Simulation summary

With LDA, we obtain for CsLiZnTe2 [I-4m2, No. 119] a directionally averaged hole effective mass (harmonic mean) of 0.401 m_e, a G_VRH of 18.63 GPa, a VRH Young's modulus of 46.59 GPa, an elastic tensor component C11 of 62.55 GPa and an elastic tensor component C12 of 14.80 GPa.
With r2SCAN+rVV10, we obtain for germanium dibromide [P63mc, No. 186] a directionally averaged hole effective mass (harmonic mean) of 1.639 m_e.
Calculations on Rb2CsNbO4 [I-42m, No. 121] with GGA-PBEsol (remark: doubtful) yield a directionally averaged hole effective mass (harmonic mean) of 2.877 m_e.
Calculations on CO2 [Pbcn] (-2.25% biaxial strain in the (100) plane) with r2SCAN+D3(BJ) yield a directionally averaged hole effective mass (harmonic mean) of 2.917 m_e, an elastic strain energy of 0.956 meV per atom and an average in-plane stress (tensile positive) of -0.508 GPa.